Formula  Symmetry  System  Theory  Remark  Result  experiment
Rh2O3(II)-type iron(III) oxide  -  -  r2SCAN+U  -  density 5.38 g/cc; decomposition energy ΔEd (compound minus competing phases) 58 meV atom⁻¹  Fe2O3 (hexagonal, R-3c): density 5.24 g/cm³
Au5Ge3F  P4/nmm  -  r2SCAN meta-GGA  -  net spin moment 0.00 μB per atom  -
PbMoO3  Fd-3m  -  r2SCAN+U  -  formation energy -1.70 eV per atom  -
La2ZnNiS6  P1  -  r2SCAN+rVV10  the magnetic order is undecided  site magnetic moment (max.) 1.22 Bohr magnetons; volume magnetization μ0M 0.00 T; absolute spin polarisation at the Fermi level 24 %  -
MgTi2  I4/mmm  spin-restricted  r2SCAN meta-GGA  -  mean atomic volume 18.8 Å^3/atom  -
alpha-MoSi2  I4/mmm  (001) surface  DFT (PBEsol)  -  vacuum work function 4.49 eV  MoSi2 (I4/mmm): work function 4.5 eV (approximate mid-value of reported values)
BiGaO3  Cmcm  -  r2SCAN meta-GGA  -  G 67 GPa; modulus of elasticity 173 GPa  -
SrTiO2  P4/nmm  -  r2SCAN+U  -  energy of the lowest non-ferromagnetic order relative to the ferromagnetic state -108 meV per magnetic atom  -
TiCrAs  P-62m  -  DFT (PBEsol)  -  G 101 GPa; modulus of elasticity 258 GPa  -
Hf2TiO5  Pnma  -  r2SCAN+U  -  net spin moment 0.00 μB per atom  -
α-aluminium fluoride  R-3c  -  derived from diffusion Monte Carlo on cohesion (with LDA's fixed nodes) and from the RPA on formation and cohesion (on r2SCAN's orbitals)  -  cohesive-energy deficit in the random-phase approximation (RPA) 0.29 eV per atom  -
HfFeSi3  Pnma  -  r2SCAN meta-GGA  -  mean atomic volume 14.0 Å^3/atom  -